Computed values

r²SCAN run on monoclinic HfO2, complex of lanthanum at the hafnium position and tantalum at the hafnium position, charge-state-specific ground-state geometry (remark: the supercell may bias an open shell's anisotropy; not checked against measurements) finished: lowest eigenvalue of the elastic dipole tensor in charge state -1, with the Fermi level at the VBM (positive for lattice expansion) = 11.4 eV, middle principal elastic dipole moment at charge -1, Fermi level at VBM (sign convention: positive expands the crystal) = 16.4 eV, largest principal value of the elastic dipole tensor in charge state -1 with the Fermi level at the VBM (positive for lattice expansion) = 21.6 eV
HSEsol run on HfSiO4 in I41/amd, B on Si's site next to P on Si's site, in its lowest form at each charge (remark: the pair may not be bound; not checked against measurements) finished: lowest eigenvalue of the elastic dipole tensor in charge state -2, with the Fermi level at the VBM (positive for lattice expansion) = -3.7 eV, middle principal elastic dipole moment at charge -2, Fermi level at VBM (sign convention: positive expands the crystal) = -2.5 eV, largest principal value of the elastic dipole tensor in charge state -2 with the Fermi level at the VBM (positive for lattice expansion) = 1.0 eV
HSE run on 4H-SiC in P63mc, vanadium (V, which isn't a vacancy) on Si's site, in its lowest form at each charge (remark: not checked against measurements) finished: lowest eigenvalue of the elastic dipole tensor in charge state -1, with the Fermi level at the VBM (positive for lattice expansion) = 8.8 eV, middle principal elastic dipole moment at charge -1, Fermi level at VBM (sign convention: positive expands the crystal) = 8.8 eV, largest principal value of the elastic dipole tensor in charge state -1 with the Fermi level at the VBM (positive for lattice expansion) = 9.6 eV
HSE run on θ-Al2O3 in C2/m, interstitial Be, in the lowest form on its migration path (remark: a rival form or path lies close; not checked against measurements) finished: lowest eigenvalue of the elastic dipole tensor in charge state +2, with the Fermi level at the VBM (positive for lattice expansion) = -0.7 eV, middle principal elastic dipole moment at charge +2, Fermi level at VBM (sign convention: positive expands the crystal) = 6.0 eV, largest principal value of the elastic dipole tensor in charge state +2 with the Fermi level at the VBM (positive for lattice expansion) = 13.1 eV
r²SCAN run on rhombohedral LaAlO3 in R-3c, Mg on Al's site next to a vacancy of O, in its lowest form at each charge (remark: rough, as the host's stress is far from linear; not checked against measurements) finished: lowest eigenvalue of the elastic dipole tensor in charge state -1, with the Fermi level at the VBM (positive for lattice expansion) = 1.7 eV, middle principal elastic dipole moment at charge -1, Fermi level at VBM (sign convention: positive expands the crystal) = 8.0 eV, largest principal value of the elastic dipole tensor in charge state -1 with the Fermi level at the VBM (positive for lattice expansion) = 8.3 eV
r²SCAN run on CaF2 in Fm-3m, interstitial S, in the lowest form on its migration path (remark: a rival form or path lies close; not checked against measurements) finished: lowest eigenvalue of the elastic dipole tensor in charge state +2, with the Fermi level at the VBM (positive for lattice expansion) = 15.8 eV, middle principal elastic dipole moment at charge +2, Fermi level at VBM (sign convention: positive expands the crystal) = 15.8 eV, largest principal value of the elastic dipole tensor in charge state +2 with the Fermi level at the VBM (positive for lattice expansion) = 16.6 eV
DD-r2SCAN run on alpha-quartz SiO2, complex of zirconium at the silicon position and potassium in an interstitial position, charge-state-specific ground-state geometry (remark: depends on the cell's size; not checked against measurements) finished: lowest eigenvalue of the elastic dipole tensor in charge state +1, with the Fermi level at the VBM (positive for lattice expansion) = 3.8 eV, middle principal elastic dipole moment at charge +1, Fermi level at VBM (sign convention: positive expands the crystal) = 10.6 eV, largest principal value of the elastic dipole tensor in charge state +1 with the Fermi level at the VBM (positive for lattice expansion) = 19.3 eV
r²SCAN run on β-Si3N4 in P63/m, complex of hafnium at the silicon position and oxygen at the nitrogen position, charge-state-specific ground-state geometry (remark: not checked against measurements) finished: lowest eigenvalue of the elastic dipole tensor in charge state +1, with the Fermi level at the VBM (positive for lattice expansion) = 9.3 eV, middle principal elastic dipole moment at charge +1, Fermi level at VBM (sign convention: positive expands the crystal) = 18.3 eV, largest principal value of the elastic dipole tensor in charge state +1 with the Fermi level at the VBM (positive for lattice expansion) = 21.4 eV
HSE run on wurtzite GaN in P63mc, F on N's site next to Mg on Ga's site, in its lowest form at each charge (remark: not checked against measurements) finished: lowest eigenvalue of the elastic dipole tensor in charge state +1, with the Fermi level at the VBM (positive for lattice expansion) = 6.8 eV, middle principal elastic dipole moment at charge +1, Fermi level at VBM (sign convention: positive expands the crystal) = 9.7 eV, largest principal value of the elastic dipole tensor in charge state +1 with the Fermi level at the VBM (positive for lattice expansion) = 10.9 eV
HSE run on baddeleyite (ZrO2), complex of germanium at the zirconium position and germanium at the zirconium position, charge-state-specific ground-state geometry (remark: not checked against measurements) finished: algebraically smallest eigenvalue of P_ij, the elastic dipole tensor, in the 0 charge state (positive if the crystal expands) = -17.6 eV, intermediate principal elastic dipole component, charge 0 (sign convention: positive = expansive) = -12.0 eV, maximum eigenvalue of the elastic dipole tensor P_ij for q = 0 (positive = expansive) = 2.1 eV
r²SCAN run on GaP, complex of cadmium at the gallium position and sulfur at the phosphorus position, charge-state-specific ground-state geometry (remark: not checked against measurements) finished: algebraically smallest eigenvalue of P_ij, the elastic dipole tensor, in the 0 charge state (positive if the crystal expands) = 4.6 eV, intermediate principal elastic dipole component, charge 0 (sign convention: positive = expansive) = 5.5 eV, maximum eigenvalue of the elastic dipole tensor P_ij for q = 0 (positive = expansive) = 5.5 eV
DD-r2SCAN run on C in Fd-3m, Al on C's site next to Si on C's site, in its lowest form at each charge (remark: the pair may not be bound) finished: lowest eigenvalue of the elastic dipole tensor in charge state -1, with the Fermi level at the VBM (positive for lattice expansion) = 50.9 eV, middle principal elastic dipole moment at charge -1, Fermi level at VBM (sign convention: positive expands the crystal) = 60.2 eV, largest principal value of the elastic dipole tensor in charge state -1 with the Fermi level at the VBM (positive for lattice expansion) = 60.2 eV
DD-r2SCAN run on InP, complex of tin at the indium position and a phosphorus vacancy, charge-state-specific ground-state geometry finished: lowest eigenvalue of the elastic dipole tensor in charge state +2, with the Fermi level at the VBM (positive for lattice expansion) = 2.7 eV, middle principal elastic dipole moment at charge +2, Fermi level at VBM (sign convention: positive expands the crystal) = 3.0 eV, largest principal value of the elastic dipole tensor in charge state +2 with the Fermi level at the VBM (positive for lattice expansion) = 3.0 eV
r²SCAN run on GaAs, complex of a gallium-on-arsenic antisite and an arsenic vacancy, charge-state-specific ground-state geometry finished: algebraically smallest eigenvalue of P_ij, the elastic dipole tensor, in the 0 charge state (positive if the crystal expands) = -11.5 eV, intermediate principal elastic dipole component, charge 0 (sign convention: positive = expansive) = -2.3 eV, maximum eigenvalue of the elastic dipole tensor P_ij for q = 0 (positive = expansive) = 3.1 eV
GGA-PBEsol run on W in Im-3m, Zr on W's site next to a vacancy of W, in the lowest form on its migration path (remark: this method missed its lab check) finished: minimum principal component of the elastic dipole tensor (positive = expansive) = -6.9 eV, intermediate eigenvalue of the elastic dipole tensor (positive for lattice expansion) = -0.9 eV, elastic dipole tensor, max. principal value (> 0 for expansion) = -0.9 eV
r²SCAN run on Si, complex of a substitutional platinum dopant and lithium in an interstitial position, charge-state-specific ground-state geometry (remark: the spin is unsure) finished: algebraically smallest eigenvalue of P_ij, the elastic dipole tensor, in the 0 charge state (positive if the crystal expands) = -3.5 eV, intermediate principal elastic dipole component, charge 0 (sign convention: positive = expansive) = 2.0 eV, maximum eigenvalue of the elastic dipole tensor P_ij for q = 0 (positive = expansive) = 9.6 eV